First-principles data

## orthorhombic ordered HfTa0.5Nb0.5O4 (Cmm2, #35), (010) face, 10.2 Å film
SevenNet-l3i5 (machine-learned potential) results
remark: doubtful: a label or description may not fit the structure that was computed
surface energy: 0.88 J/m²

## orthorhombic BaLaNO (Pca2_1, #29), (100) face, 7.4 Å film
HSE06 results
surface energy: 0.61 J/m²

## Li4SeO5 (C2/c), (001) surface, 11.6 Å film
SevenNet-l3i5 (machine-learned potential) results
surface energy: 0.58 J/m²

## tetragonal Nb6MoCr (I4/mmm, #139), (100) face, 9.0 Å film
optPBE-vdW results
remark: doubtful: it includes the strain energy of another functional's geometry
surface energy: 2.33 J/m²

## rhombohedral ordered Hf0.5Ti0.5VN2 (R3m, #160), (11-20) face, 6.0 Å film
PBEsol results
surface energy: 2.46 J/m²

## tetragonal HfTi2Al2 (P4/mbm, #127), (100) face, 3.7 Å film
PBEsol results
surface energy: 2.13 J/m²

## trigonal PtCoGe (P3m1, #156), (11-20) face, 8.1 Å film
BEEF-vdW results
remark: doubtful: it includes the strain energy of another functional's geometry
surface energy: 1.14 J/m²

## orthorhombic ordered W0.75Mo0.25C (Imm2, #44), (100) face, 4.3 Å film
r2SCAN results
surface energy: 3.97 J/m²

## tetragonal RhAg8 (I4/mmm, #139), (001) face, 6.1 Å film
PET-OMAD-S (machine-learned potential) results
surface energy: 1.29 J/m²

## monoclinic InGa4Al (C2/m, #12), (100) face, 6.8 Å film
PBEsol results
surface energy: 0.51 J/m²

## tetragonal Pd4Te (P-42_1c, #114), (001) face, 14.4 Å film
rVV10 results
remark: doubtful: it includes the strain energy of another functional's geometry
surface energy: 1.15 J/m²

## rhombohedral La4Ga2Al (R-3m, #166), (10-11) face, 13.3 Å film
r2SCAN results
surface energy: 0.86 J/m²